HSE06 on r²SCAN geometries gives an In atom (bonded to 6 O; 3.64 Å from the defect) at interstitial H (charge -1; as a hydroxyl; nearest metals Ga at 2.4 Å, Ga at 2.7 Å, In at 2.7 Å, Ga at 2.8 Å and Ga at 3.1 Å) in In-Ga-Zn oxide (amorphous, 2:1:1 metal atomic ratio) (remark: such values missed their lab check, which had only other elements; a learned potential made the glass; the structure isn't a minimum in HSE06; it may ionize in a larger cell; metals trap two of the electrons, and in HSE06 such forms are almost never as stable as charge +1; the sign means little, as η is near 1) a quadrupole coupling C_Q of ¹¹⁵In of -201 MHz.

HSE06-D3(BJ)//r²SCAN+rVV10 predicts that the etch step CH2F2(g) → CH2F (on 1 Ge) + F (on 1 Ge) (CH2F2 breaking its C-F bond) on bare Ge(100), with buckled dimers (p(2×2)) (1.28 nm² cell) (remark: its k-points omit Γ, so the gap may be too wide) has a calculated gap of the thin slab with its surface states (before the step) of 0.75 eV, a highest occupied level of the slab (before the step, relative to vacuum) of -5.08 eV, a lowest unoccupied level of the slab (before the step, relative to vacuum) of -4.33 eV, a calculated gap of the thin slab with its surface states (at the transition state) of 0.82 eV and a calculated gap of the thin slab with its surface states (with the products adsorbed) of 0.78 eV.

rev-vdW-DF2 predicts that an adsorption layer of CH$_{3}$O on the (210) facet of HfSi (silicon termination, cell edges b < c < a) (supercell area of 1.07 nm²) (remark: the surface itself rearranges; lies above a mixture of thinner and denser layers in rev-vdW-DF2; may be far too high, as forms that rebuild the surface were set aside) has a work function (13.1 per nm²) of 2.31 eV and a mean Bader charge per adsorbate (13.1 per nm²) of -0.79 e.

r²SCAN on HSE06 geometries gives C on Si's site next to interstitial H in diamond cubic Si (space group Fd-3m) (charge 0, spin 1/2, about C3v symmetry, nucleus: Si with 4 Si at 2.31 to 2.35 Å, 2.31 Å from the atom with the most spin, mean of 3 alike) (remark: the isotropic part lacks core polarization) an isotropic ²⁹Si hyperfine coupling a of 11.8 MHz and an axial ²⁹Si hyperfine coupling b (A∥ = a + 2b) of 1.06 MHz.

HSE06 ΔSCF on r²SCAN+rVV10 geometries gives an O atom (in C4H10AlO; bonded to C and Al; accepting an H bond from O) of reacted AlMe2(OiPr) (split into C4H10AlO (on O) and CH3 (on Si)) on amorphous SiO$_{2}$ with 4.1 OH groups/nm² (at a coverage of 0.69/nm²) (remark: not checked against measurements; one small patch, and a learned potential made the glass; the surface is metastable, as it has a lower form; other products may be lower) a core-level O 1s binding-energy shift (relative to O bonded to C and Al in gaseous AlMe2(OiPr)) of 0.66 eV.

B3LYP-D4/C-PCM gives the intermediate in the aqueous cleavage of the Ga-O bond of Ga(OH)2(H2O)-OSn(OH)3 (a cluster model of an oxide of In, Ga, Zn or Sn, such as IGZO or ITO) by HF2⁻ (3 further explicit waters, etchant at 1 mol/L, a path on which the metal first binds the new group; at this point: with the bond whole and a new group other than water on the metal) a Ga-O distance (bond to the leaving group) of 1.942 Å, a Ga-F distance (new bond) of 1.925 Å and an angle between the new bond and the bond to the leaving group of 90 degrees.

r²SCAN+rVV10 gives a c-HfO$_{2}$ (110) slab in vacuum (Fm-3m, 7 cation layers) (symmetry-restricted, without adsorbates) (remark: not checked against measurements) an energy of the crystal that it was cut from relative to the bulk monoclinic (P21/c) phase of 203.1 meV per cation.

r2SCAN gives P occupying Al sites at the coincidence-lattice interface of Al$_{3}$Sc(111) against Ta-terminated TaN(0001) (WC structure) (0.87 nm² of interface per solute atom, surface cell ratio 1:4, relative rotation 0°, residual TaN strain -1.6% / -1.6%) (remark: not checked against measurements; an idealized interface, with no sites tried inside the TaN; the host has moments that may be an artifact; the conductor would break within itself first) a free-surface segregation energy from a substitutional site in bulk Al3Sc (negative if bound) (solute on the Al3Sc fracture surface) of -1.25 eV.

B3LYP-D4/C-PCM with no outer waters gives aqueous [Hf(C6H5O7)(OH)(H2O)3] (distorted capped trigonal prismatic, singlet, ligand bound by 1 alcohol O and 2 carboxyl O, protonated at carboxyl O; ligand, in any protonation state: citrate) a bond length from Hf to the ligand's alcohol O of 2.078 Å, a shortest bond length from Hf to the ligand's carboxyl O of 2.114 Å, a longest bond length from Hf to the ligand's carboxyl O of 2.215 Å, a bond length from Hf to hydroxide of 2.030 Å and a bond length from Hf to water of 2.262 Å.

r²SCAN+rVV10 predicts that polar orthorhombic ZrO$_{2}$ (space group Pca2_1) with 9.38% of the cations replaced by Sc and 9.38% by V (zero stress, one Zr$_{26}$Sc$_{3}$V$_{3}$O$_{64}$ special quasirandom structure (SQS)) has an effective coordination number of Sc of 6.2, a mean bond length of Sc of 2.138 Å, an effective coordination number of Zr of 6.5, a mean bond length of Zr of 2.133 Å, an effective coordination number of V of 4.3 and a mean bond length of V of 1.811 Å.

r²SCAN-D4/SMD//B3LYP-D4 with no outer waters and a literature proton hydration energy predicts that the aqueous deprotonation step [NbOF(OH)$_{3}$(H$_{2}$O)]⁻ → [NbOF(OH)$_{4}$]²⁻ + H⁺ (remark: the same calculation in ωB97M-V/SMD missed its lab check; the method's mean absolute error on like measurements is 4.0 log units) has a pKa at 25 °C of 15.1.

rev-vdW-DF2//r²SCAN+rVV10 predicts that the etch step *RuO + *F → RuOF(g) (the Ru is an adatom, and takes F from the terrace) on F-covered Ru(0001) (1.0 F atoms per nm² on the terrace) (1.01 nm² supercell) (remark: not checked against measurements; a higher saddle may lie on the way; a structure isn't fully relaxed; its electronic state is in doubt; the open-shell product is less sure; the saddle may be that of another motion) has an overall barrier (largest rise from any state to a later one, desorption included) of 4.99 eV.

ωB97M-V//r²SCAN+rVV10 predicts that the reaction O-H* + O-SiH2Cl* → (O)2SiH2* + HCl (later ligand exchange; following O-H* + SiH2Cl2 → O-SiH2Cl* + HCl; the grafted Si is bonded to one O of the surface) on hydroxyl-covered α-Al$_{2}$O$_{3}$(0001) surface bearing 15.3 bridging OH groups nm⁻² (1.37 nm² supercell) (remark: r2SCAN+rVV10 missed its lab check on barriers) has an activation barrier of 0.53 eV, a reverse barrier (from an intermediate) of 0.15 eV and an overall barrier (largest rise from any state to a later one, desorption included) of 0.77 eV.

transition-state theory on HSE06-D3(BJ)//r²SCAN+rVV10 gives the reaction SiH4(g) → SiH3* + H* (dissociative adsorption; SiH3 goes to the Ge atom and H to the Si atom) at neighbouring atoms of two dimers in one row (bare Si and bare Ge) on 2×1-reconstructed clean Si(001) (2.36 nm² supercell) (remark: r2SCAN+rVV10 missed its lab check on barriers; a state with two lone dangling bonds may have a lower, spin-polarized form) a log10 of the rate constant of crossing the barrier in s⁻¹ (from the adsorbed state, 800 °C) of 9.5 and a log10 of the rate constant of crossing the barrier in s⁻¹ (from the adsorbed state, 1000 °C) of 10.0.

r²SCAN+rVV10 predicts that P21/c Hf$_{0.5}$Zr$_{0.5}$O$_{2}$ with 6.25% of the cations replaced by Zn, charge-balanced by O vacancies at 3.12% site concentration (zero stress, one Hf$_{15}$Zr$_{15}$Zn$_{2}$O$_{62}$ special quasirandom structure (SQS)) has a density of 7.757 g/cm³ and an effective polar phonon frequency of 345 cm-1.

RPBE on rescaled r²SCAN geometries gives a suspended (100)-oriented film, 3.08 nm in thickness, of Ag (space group Fm-3m, cubic) (15 atomic layers thick, [001] transport direction, T = 300 K) (remark: not checked against measurements) a ballistic conductance per width (Fermi level shifted by -0.2 eV) of 32.3 G₀/nm, a ballistic conductance per width (Fermi level shifted by -0.1 eV) of 32.2 G₀/nm, a ballistic conductance per width (Fermi level shifted by +0.1 eV) of 31.5 G₀/nm and a ballistic conductance per width (Fermi level shifted by +0.2 eV) of 32.1 G₀/nm.